Computed values

When a B atom occupying a Si lattice site paired with a Mg atom occupying a Si lattice site in 4H-silicon carbide (4H polytype, 0 charge state, C1 symmetry) is calculated with PBEsol at r2SCAN's lattice (remark: the ground state's spin is unsure), the smallest bond length r(B–C) at the defect centre is 1.663 Å.